Sc5InN6 (space group P2/m), neutral N vacancy (site 1 of 4), 24-atom cell by PBEsol => mean radial shift ⟨Δr⟩ of the defect's first neighbours (negative if inward) 0.038 angstrom, maximum change in position of a host atom 0.153 angstrom
Cs2RbI3 (space group No. 139) by PBEsol => length of lattice vector a 5.335 angstrom, lattice parameter c 22.57 angstrom, crystal density 3.783 g/cc, average distance from each atom to its closest neighbor 3.720 angstrom, closest atom–atom distance 3.677 angstrom
B2NP (space group No. 160), (11-20) surface, 8.7 Å slab by HSE06 => electron affinity χ 4.15 eV
TaNbC2 (space group No. 187), (11-20) surface, 9.2 Å slab by PBE => average distance from each atom to its closest neighbor 2.166 angstrom, distance between the top and bottom atomic planes of the slab 7.518 angstrom, closest atom–atom distance 2.029 angstrom
GaAl5N6 (space group No. 157), As at the N position (site 1 of 3), sublattice concentration 1/18 by TPSS (remark: doubtful: it includes the strain energy of another functional's geometry) => substitution energy E_sub 4.79 eV
TiMo (space group Cmmm) by LDA => density of states within about 0.2 eV of the Fermi energy 1.145 states/eV per atom, avg. Fermi velocity v_F 4.643 10⁵ m/s
MnCdV2O7 (space group C2) by r2SCAN+rVV10 => highest spin moment of any atom 4.010 Bohr magnetons, E_mix (ref. Mn2V2O7 and Cd2V2O7, both C2/m) 1.573 meV per atom
Sb2GaP2As (space group No. 8), two-dimensional (2D) nanosheet, 2-layer stack by r2SCAN+rVV10 => calculated bandgap 0.00 eV
Mg3ZnO4 (space group Pm-3m) by r2SCAN (remark: doubtful: it includes the strain energy of another functional's geometry) => E_mix (ref. MgO and ZnO, both Fm-3m) -4.052 meV per atom
zinc-blende SnGe, (110) surface, slab thickness 10.8 Å, H-passivated by PBE+D3(BJ) => surface formation energy with respect to the bulk and H2 molecules 0.569 J m⁻²
PbBrI (space group No. 156) by rev-vdW-DF2 => volume per atom 38.7 Å³/atom
TaAl (space group No. 65), (010) surface, 6.3 Å slab by PET-OMat-S (machine-learned potential) => surface energy 1.95 J m⁻²
ZrSn3Se8 (space group No. 164), two-dimensional (2D) nanosheet, 2-layer stack by PBE+D3(BJ) => cleavage energy E_cl 0.41 J m⁻²
Mg6SnZnO8 (space group No. 12) by PBE => ε_s 27.9
fluorite-type CoSi2 (space group Fm-3m), (111) surface, 15.5 Å film by PBE => density of states within about 0.2 eV of the Fermi energy 0.466 states/eV per atom
magnesium oxide (MgO) (space group No. 225) by HSE06 => calculated bandgap 6.20 eV [lab value: band gap 7.8 eV (magnesia)]
TaSe2 (space group P63/mmc), sheet, 3 layers by PBE+D3(BJ) => cleavage energy E_cl 0.58 J m⁻²
tantalum pentoxide (Ta2O5) (space group No. 59), Hf at the Ta position, 12.5% Hf doping by PBEsol (remark: doubtful: the moment doesn't fit the electron count, so bands are partly filled on this k-mesh) => calculated widest gap in the density of states around E_F 2.080 eV, calculated electronic gap between occupied and empty levels 0.000 eV [lab value: undoped Ta2O5 (phase not stated): band gap 4.2 eV (300 K)]
CaCoNiAs2 (space group No. 119) by WC => net magnetic moment μ 0.16 μ_B/atom
MoNiSi (space group No. 216) by PBE => density of states within about 0.2 eV of the Fermi energy 0.897 states/eV per atom, avg. Fermi velocity v_F 2.009 10⁵ m/s, spin polarisation of the electronic states near the Fermi level 24.91 %, highest spin moment of any atom 0.882 Bohr magnetons
PtNiTe2 (space group No. 160), Fe at the Ni position, +1% equibiaxial strain parallel to (0001), Fe doping level 14.3% by vdW-DF => density of states within about 0.4 eV of the Fermi energy 0.575 states/eV per atom, spin polarisation of the electronic states near the Fermi level -6.80 %, M_tot per cell 2.546 Bohr magnetons, highest spin moment of any atom 2.540 Bohr magnetons
NbSnS3Se (space group No. 156), W at the Nb position, sublattice concentration 1/4 by PBE+D3(BJ) => length of lattice vector a 3.556 angstrom, lattice parameter c 11.60 angstrom, ⟨d⟩ from the doped site to its 6 NNs 2.491 angstrom, atomic volume change ΔΩ/Ω_0 0.423 %
γ-InSe (space group R3m) by r2SCAN+D3(BJ) => length of lattice vector a 4.021 angstrom, lattice parameter c 25.42 angstrom [lab value: a = 4, c = 24.946 Å (γ-3R, single crystal)]
Co6NiPdSi8 (space group No. 146) by PET-OMat-S (machine-learned potential) => elastic stiffness coefficient c44 86.85 GPa, maximum zone-centre vibrational frequency of the computational cell 432.0 1/cm, E_mix (ref. Co3NiSi4 and Co3PdSi4, both R3) 1.728 meV per atom, Poisson's ratio (Hill) 0.305, polycrystalline longitudinal sound velocity 6.986 km s⁻¹, speed of sound (shear waves, polycrystal) 3.697 km s⁻¹